HSE12 predicts that orthorhombic Zr2TeSe in Imma (remark: doubtful: it includes the strain energy of another functional's geometry) has an enthalpy of mixing ΔH_mix from the P4/nmm end members ZrTe and ZrSe of 20.15 meV atom⁻¹.